orthorhombic K<sub>3</sub>OsH<sub>7</sub> in #42 by DFT-r2SCAN -> b-axis hole effective mass 8.3 m_e, m<sub>h</sub>* (∥ c) 29 m_e, hole effective mass along the a axis 34 m_e